Calculated properties

We ran r²SCAN+rVV10 on the band of the O-H stretch of hydrogen-bonded OH bonded to Si (one mode per cell) at the reacting site after the step Hf-O-H* + HfCl4 → Hf-O-HfCl3* + HCl (earlier: HfCl4 binds at O-H and loses Cl as HCl, then H2O replaces the grafted group's Cl with OH, releasing HCl (three times)) on α-cristobalite SiO2(101) surface with 4.9 single silanol groups per nm² (simulation cell of 1.6 nm²) (remark: such values missed their lab check in r2SCAN+rVV10; the product may have lower forms; rough for a hydrogen-bonded group) and found that its anharmonic wavenumber (Morse estimate) is 3321 cm-1.